Compound	Space group	System	Theory	Remark	Result
wurtzite AlN co-doped with 12.5% Mg and 12.5% Hf on the cation sublattice, with the dopants forming complete columns along the c axis	-	stress-free, Al36Mg6Hf6N48 cell, uniform polarization reversal through the layered hexagonal structure	DFT (LDA)	the same calculation in r2SCAN+rVV10 missed its lab check; real films switch at far lower fields	intrinsic coercive field from the path's steepest slope (forward) 17.7 MV/cm; intrinsic coercive field from the path's steepest slope (backward) 17.0 MV/cm
a shorted capacitor of polar (Pca21) Hf0.5Zr0.5O2 (111) between Rh(111) electrodes	-	6 cation planes thick, ordered alloy, fcc Rh strained to fit the film, abrupt single-domain model, polarization counted from cubic fluorite, with 1/2 O removed and 1/2 N added for each outermost cation at its top interface, polarized toward the top interface, planes counted from the interface that the polarization points away from	r2SCAN+rVV10	not checked against measurements	density of states at the Fermi level in cation plane 1 0.049 per eV per cation; density of states at the Fermi level in cation plane 2 0.0030 per eV per cation; density of states at the Fermi level in cation plane 3 0.00015 per eV per cation; density of states at the Fermi level in cation plane 4 0.00020 per eV per cation; density of states at the Fermi level in cation plane 5 0.0038 per eV per cation; density of states at the Fermi level in cation plane 6 0.081 per eV per cation
amorphous Al₂O₃ film on a monolayer of MoS₂	-	S atom (bonded to 1 S at 2.02 Å and 3 Mo at 2.39 to 2.40 Å; bonded to the added S; 1.4 Å into the monolayer MoS2 from the interface) at S on O's site (charge +2; 0.6 Å into the amorphous Al2O3 from the interface) in a stack	HSE06 on HSE06+D3(BJ) geometries	one small model of the interface; includes a wider rearrangement of the stack; atoms move off their sites	intrinsic-atomic-orbital (IAO) charge of S (ground state) 0.16 e
pristine Ir(111) slab	-	band of the torsion of CH3 bonded to N (mixed with the skeletal bend at Ti bonded to three Ir and three N; 5 modes per cell) at the reacting site after the step Ti(NMe2)4 → Ti(NMe2)3* + NMe2*, 1.0 nm² cell	rev-vdW-DF2	such values missed their lab check in r2SCAN+rVV10; the product may have lower forms	harmonic wavenumber (intensity-weighted mean) 324 cm-1
Ge(110), with one H on each top Ge atom	-	etch step (*Ge)(*GeH)2GeF + HF(g) → (*GeH)2GeF2 + *GeH (HF breaking the Ge-Ge back bond), 1.36 nm² cell	transition-state theory on HSE06-D3(BJ)//r2SCAN+rVV10	r2SCAN+rVV10 missed its lab check on barriers	log10 of the rate of crossing the barrier in s⁻¹ (from the gas at 1 Torr, per free site, 25 °C) -21.7; log10 of the rate of crossing the barrier in s⁻¹ (from the gas at 1 Torr, per free site, 250 °C) -11.0; log10 of the rate of crossing the barrier in s⁻¹ (from the gas at 1 Torr, per free site, 600 °C) -5.2; log10 of the rate constant of crossing the barrier in s⁻¹ (from the adsorbed state, 25 °C) -18.1; log10 of the rate constant of crossing the barrier in s⁻¹ (from the adsorbed state, 250 °C) -4.9; log10 of the rate constant of crossing the barrier in s⁻¹ (from the adsorbed state, 600 °C) 2.1
a-Co₃₅W₆₅	-	melt-quenched, begun with parallel moments, atoms at rest	PBEsol + Kubo-Greenwood	this method missed its lab check on glasses; not fully relaxed; a learned potential made the glass	residual resistivity of one spin channel alone (spin parallel to the starting moments) 240 μΩ cm; residual resistivity of one spin channel alone (spin antiparallel to the starting moments) 240 μΩ cm
a-Si₄O₅N₂	-	reaction Si-O + H2 → Si-H + H-O of one molecule with one Si-O bond, at one 1.69 Å bond picked for a low transition state, with the attacked Si bonded to 3 N and 1 O, and the leaving O to 2 Si at an angle of 94° to the bond	rev-vdW-DF2 on r2SCAN+rVV10 geometries	not checked against measurements; a learned potential made the glass	energy of the molecule beside the bond before it reacts (relative to the free gas and the empty glass) -0.03 eV
bixbyite-structure In₂O₃(111) surface hydroxylated with 3.4 bridge-bonded OH per nm²	-	reaction O-H* + InI3 → O-InI2* + HI (first ligand exchange), 1.78 nm² cell	r2SCAN+rVV10	this method missed its lab check on barriers; a barrierless path may exist; a lower path may exist; no saddle was found	activation barrier (from the adsorbed state) 2.21 eV
one adsorbed W atom on a (111)-oriented Au substrate compressed by 3% along both in-plane directions	-	-	transition-state theory on PBEsol with r2SCAN+rVV10's prefactor	not checked against measurements; the adatom is metastable, as it's lower once it enters or rearranges the surface; the prefactor is assumed, and may be tenfold off	rate per path of exchange with a surface atom (25 °C) 7.1e+06 s⁻¹; rate per path of exchange with a surface atom (100 °C) 8.7e+07 s⁻¹; rate per path of exchange with a surface atom (250 °C) 1.5e+09 s⁻¹; rate per path of exchange with a surface atom (400 °C) 7.3e+09 s⁻¹
hafnium oxide	No. 29	complex formed by substitutional C on the O site and substitutional Ta on the Hf site, in its lowest form at each charge	DD-r2SCAN	not checked against measurements	relaxation volume (charge -1, Fermi level at the valence band top) 3.3 Å³; relaxation volume (charge -1, Fermi level at the conduction band bottom) 1.5 Å³; slope of the formation energy with tensile biaxial strain in the (001) plane (charge -1, Fermi level at the valence band top) -42 meV/%; slope of the formation energy with tensile strain under uniaxial stress along [100] (charge -1, Fermi level at the valence band top) -1 meV/%
a-Ga-Zn-O (cation ratio Ga:Zn = 2:1)	-	Zn atom (bonded to 4 O; to 5 O without the defect; 3.93 Å from the defect) at an O vacancy (charge 0; the missing O was bonded to 3 Ga; nearest metals Ga at 1.3 Å, Ga at 1.8 Å, Ga at 2.9 Å, Zn at 3.4 Å and Ga at 3.5 Å)	DFT (r2SCAN)	such values missed their lab check; a learned potential made the glass; includes a lasting rearrangement of the glass	quadrupole coupling C_Q of ⁶⁷Zn 31.8 MHz; field-gradient asymmetry η 0.51
wet-etch step in which aqueous HF₂⁻ and NH₄⁺ together break the In-O bond of the In₂O₃ model In(OH)₂(H₂O)-OIn(OH)₂(H₂O)	-	3 further explicit waters, etchant at 1 mol/L, its parts already together, a path on which the metal first binds the new group	ωB97M-V/SMD//B3LYP-D4	this method missed its lab check; the metal has fewer neighbors than in many solids, so may react far more easily than its film; the metal may hold too few waters; ωB97M-V's barriers on metals are below measured ones; forms with a further bridge, which can be much lower, were left out	gas-phase electronic part of the Gibbs energy barrier at 25 °C 56.7 kJ/mol; continuum solvation part of the Gibbs energy barrier at 25 °C 6.2 kJ/mol; zero-point part of the Gibbs energy barrier at 25 °C -1.2 kJ/mol; thermal enthalpy part of the Gibbs energy barrier at 25 °C -2.4 kJ/mol; entropic (-TΔS) part of the Gibbs energy barrier at 25 °C 3.4 kJ/mol